Rb2FeCrBr6 in P2/m by r2SCAN+U+rVV10 -> ΔHf -1.34 eV per atom